{"formula": "AlIrSc2", "sg": "P4/mmm", "xc": "OFR2", "mean atomic volume [Å3/atom]": 17.6}
{"formula": "ScCuSnS3", "sg": "P21/m", "case": "Hg substituting for Cu, 1 in 6", "xc": "DFT (PBEsol)", "remark": "doubtful", "substitutional energy [eV]": 1.94}
{"formula": "LaPtGe3", "sg": "P2/m", "case": "(110) surface, 12.0 Å film", "xc": "DFT (r2SCAN)", "remark": "doubtful: the cells may differ in a second way, such as a distortion that only some of them made, so their differences needn't come from the stated change", "surface energy per unit area [J/m²]": 0.90}
{"formula": "Nb2VN3", "sg": "R32", "xc": "LAK", "DOS within ~0.4 eV of E_F [states/eV per atom]": 0.140}
{"formula": "CaBa2F6", "sg": "Immm", "case": "(010) slab, 8.9 Å film", "xc": "HISS", "ionisation energy [eV]": 8.56}
{"formula": "Nb2HfB4", "sg": "Immm", "xc": "hybrid DFT (HSE06)", "calculated band-gap energy [eV]": 0.00}
{"formula": "In4GaAs5", "sg": "I-4", "case": "(100) surface, 9.5 Å film", "xc": "WC", "remark": "doubtful: it includes the strain energy of another functional's geometry", "surface energy per unit area [J/m²]": 0.79}
{"formula": "Ni9Ge2As", "sg": "P4/mmm", "case": "neutral As vacancy, 48-atom cell, from the pure elements", "xc": "DFT (PBEsol)", "defect formation enthalpy ΔH_f [eV]": 2.45}